Calculated properties

We ran r2SCAN on the (201) surface of FeAl6 [Cmcm] (no spin) and found that its surface energy γ is 1.35 J m-2.
We ran r2SCAN on the (001) facet of Be₂Ge₂As₃P [C2] and found that its surface energy γ is 0.99 J m-2.
When the (110) surface of LuCu6O8 [Fm-3m] is calculated with r2SCAN+U+rVV10 (remark: may be polar), the surface energy γ is 1.14 J m-2.
We ran r2SCAN on the (112) facet of KPrMo₂O₈ [C2/c] (remark: perhaps lowered by a distortion) and found that its surface energy γ is 0.59 J m-2.
When the (211) facet of MgCu2-type ZrFe₂ is calculated with r2SCAN, the surface energy γ is 2.45 J m-2.
We ran r2SCAN+rVV10 on the (103) surface of HfTa2C3 [Immm] and found that its surface energy γ is 2.11 J m-2.
When the (110) facet of chalcopyrite copper aluminium ditelluride is calculated with r2SCAN, the surface energy γ is 0.39 J m-2.
We ran r2SCAN on the (100) facet of BaPd₅Si₂ [Immm] and found that its surface energy γ is 1.08 J m-2.
We ran r2SCAN on the (010) facet of Ni₃O₄ [Cmmm] (remark: may be polar) and found that its surface energy γ is 1.34 J m-2.
We ran r2SCAN on the (231) facet of Ni₄Ir [I4/m] and found that its surface energy γ is 2.37 J m-2.
When the (11-20) facet of Zr₃N [P6₃22] is calculated with r2SCAN, the surface energy γ is 2.12 J m-2.
We ran r2SCAN on the (011) facet of PaZrCo [Fddd] (non-spin-polarized) and found that its surface energy γ is 1.73 J m-2.
When the (130) facet of La₅Al₂ [Ibam] is calculated with r2SCAN, the surface energy γ is 0.85 J m-2.
We ran r2SCAN on the (001) facet of Ca₂Pt₇AlAs₃ [I-4m2] and found that its surface energy γ is 1.06 J m-2.
We ran r2SCAN+rVV10 on the (21-30) surface of Ni2Sn [P63/mmc] (no spin) and found that its surface energy γ is 1.61 J m-2.
When the (113) facet of UMgPd₆ [P4/mmm] is calculated with r2SCAN, the surface energy γ is 1.52 J m-2.
When the (112) facet of KNaLaNbO₅ [P4/nmm] is calculated with r2SCAN, the surface energy γ is 0.69 J m-2.
We ran r2SCAN on the (110) facet of full-Heusler Co₂MnSb and found that its surface energy γ is 1.60 J m-2.
We ran r2SCAN+rVV10 on the (0001) surface of LaIr3Ge2 [P6/mmm] (remark: perhaps lowered by a distortion) and found that its surface energy γ is 1.89 J m-2.
When the (20-1) facet of SrCaZn₂As₃ [C2/m] is calculated with r2SCAN, the surface energy γ is 0.76 J m-2.
When the (111) surface of Rh5InGa4 [P4/mmm] is calculated with r2SCAN, the surface energy γ is 1.56 J m-2.
When the (0001) facet of Pd₇B₃ [P6₃mc] is calculated with r2SCAN, the surface energy γ is 1.61 J m-2.
We ran r2SCAN on the (0001) facet of GdHg₅ [P-62m] and found that its surface energy γ is 0.56 J m-2.
When the (100) facet of As₄Te₅Se [Cm] is calculated with r2SCAN+rVV10, the surface energy γ is 0.18 J m-2.